formula & space group & case & theory & remark & defect formation energy [eV] \\
\hline
LiVO$_{2}$ & I4$_{1}$/amd, No. 141 & neutral Li$_{i}$ center, relative to the pure elements, supercell of 32 atoms & DFT-PBEsol & - & 2.10 \\
ordered Cs$_{0.5}$K$_{0.5}$CdP & P$\bar{3}$m1, No. 164 & neutral Vac$_{P}$ center, relative to the pure elements, supercell of 24 atoms & DFT-PBEsol & - & 2.23 \\
Ga$_{6}$P$_{4}$AsSb & Pm, No. 6 & neutral P$_{Ga}$ center (site 1 of 6), relative to the pure elements, supercell of 24 atoms & DFT (LDA) & doubtful: it includes the strain energy of another functional's geometry & 2.24 \\
Na$_{2}$CuAs & Cmcm, No. 63 & neutral Vac$_{Na}$ center, relative to the pure elements, supercell of 32 atoms & DFT-PBEsol & - & 1.54 \\